| crystal | case | theory | remark | result |
|---|---|---|---|---|
| an O vacancy with added N near the interface of SiO2 on the polar faces of Al0.25Ga0.75N | 1.0 Å into the amorphous SiO2 from interface 1, the metal face, (0001), of Al0.25Ga0.75N against SiO2 | HSE06 | one site in one model; this method missed its lab check | +2/+1 trap level above the Al$_{0.25}$Ga$_{0.75}$N valence band edge 0.63 eV; +1/0 trap level above the Al$_{0.25}$Ga$_{0.75}$N valence band edge 1.67 eV; 0/-1 trap level above the Al$_{0.25}$Ga$_{0.75}$N valence band edge 2.64 eV |
| Ga on Si's site near the interface of Si3N4 on the polar faces of Al0.25Ga0.75N | 4.0 Å into the amorphous Si3N4 from interface 1, the metal face, (0001), of Al0.25Ga0.75N against Si3N4, at a site bonded to 4 N | HSE06 | one site in one model; a metastable level; its rebonding leaves an atom further out short of a bond; involves a charge at which the stack's own anions bond to each other; this method missed its lab check | +1/0 trap level above the Al$_{0.25}$Ga$_{0.75}$N valence band edge 1.00 eV; thermodynamic transition level (+1/0), energy below the conduction band edge of Al$_{0.25}$Ga$_{0.75}$N 2.73 eV; +1/0 CTL referenced to the VBM of amorphous Si$_{3}$N$_{4}$ 0.42 eV; (+1/0) charge transition level below the CBM of amorphous Si$_{3}$N$_{4}$ 4.02 eV |